Computed values

We ran r²SCAN on hexagonal ZrCoC(10-10) in P-62m, hexagonal (film thickness 5.1 Å) (remark: doubtful) and found that its spin polarization around the Fermi energy is -38.93 %.
We ran GGA-PBEsol on the neutral Fe vacancy (4-fold site) in tetragonal TaV2Fe3 in P4/mmm, tetragonal (24-atom supercell) and found that its spin polarization around the Fermi energy is 4.15 %, its M_tot per cell is 0.328 μB and its highest spin moment of any atom is 0.423 μB.
We ran LDA on substitutional vanadium on the Ta site (site 2 of 2) in 4Hb-TaSe2 in P6_3/mmc, hexagonal (25% V doping) (remark: doubtful) and found that its spin polarization around the Fermi energy is -6.23 % and its M_tot per cell is 0.743 μB.
When substitutional Cu on the Pd site (next to 3 Co and 9 Pd) in trigonal Co2PdNi in P3m1, trigonal (12.5% Cu doping) is calculated with OFR2, the spin polarization around the Fermi energy is -62.74 %, the M_tot per cell is 35.23 μB and the highest spin moment of any atom is 1.899 μB.
When cubic MnAuCuAl(110) in F-43m, cubic (film thickness 4.3 Å) is calculated with LDA (remark: doubtful), the spin polarization around the Fermi energy is -19.29 %.
When substitutional Cd on the Al site in tetragonal Fe3Co4Al in P4/mmm, tetragonal (site fraction 1/4) is calculated with GGA-PBEsol (remark: doubtful), the spin polarization around the Fermi energy is -41.34 %.
We ran GGA-PBEsol on tetragonal CaMnFeSi2(100) in I-4m2, tetragonal (film thickness 7.7 Å) (remark: doubtful) and found that its spin polarization around the Fermi energy is -38.04 %.
We ran PBEsol+U on substitutional Pb on the vanadium site in tetragonal MnV2O4 in I4_1/amd, tetragonal (site fraction 1/8) (remark: not the ground state) and found that its spin polarization around the Fermi energy is 99.09 %, its M_tot per cell is 33 μB and its highest spin moment of any atom is 4.583 μB.